Simulation summary

formula, symmetry, system, measured, functional, result
breithauptite (nickel monoantimonide), -, (0001) in-plane biaxial strain of +1%, "unstrained NiSb (NiAs type (B8), P63/mmc): a = 3.942, c = 5.155 Å (50 at.% Sb); unstrained NiSb (breithauptite, P63/mmc): density = 8.74 g/cm³ (X-ray density)", PBEsol, cell parameter a 3.952 Å; c-axis length 5.033 Å; density ρ 8.801 g cm⁻³; average nearest-neighbour interatomic distance 2.561 Å; shortest Ni–neighbor distance in the first coordination shell 2.516 Å; maximum first-shell Ni–neighbour separation r_max 2.606 Å
YbMn2SbBi, P3m1, -, -, PBEsol, cell parameter a 4.391 Å; c-axis length 7.340 Å; density ρ 8.313 g cm⁻³; average nearest-neighbour interatomic distance 2.736 Å; shortest Yb–neighbor distance in the first coordination shell 3.117 Å; maximum first-shell Yb–neighbour separation r_max 3.146 Å
LuCoMnO4, R3m, (0001) in-plane biaxial strain of -4.5%, -, PBE, cell parameter a 3.294 Å; c-axis length 25.90 Å; density ρ 7.224 g cm⁻³; average nearest-neighbour interatomic distance 1.979 Å; shortest O–neighbor distance in the first coordination shell 1.902 Å; maximum first-shell O–neighbour separation r_max 1.984 Å
AgCu3InBi, P-6m2, -, -, r2SCAN, cell parameter a 4.624 Å; c-axis length 5.867 Å; density ρ 9.512 g cm⁻³; average nearest-neighbour interatomic distance 2.611 Å